Simulation summary

Calculations on the etch step (*O)2Si(OH)2 + H2O(g) → (*O)Si(OH)3 + *OH (H2O breaking the Si-O back bond; once the site has reacted with 1 H2O) on NH₂/OH/NH-terminated a-Si₂N₂O (1.7, 3.4 and 3.4 groups/nm², respectively) (reacting Si initially has O nearest neighbors at 1.60, 1.63, 1.63 and 1.63 Å and loses its bond to the one at 1.60 Å, 1.18 nm² cell) with r²SCAN+rVV10 (remark: one patch of a glass that a learned potential made; one site of one small amorphous model; the surface is metastable, as it has a lower form) yield a Hirshfeld charge of the reacting H atom (at the transition state) of 0.11 e.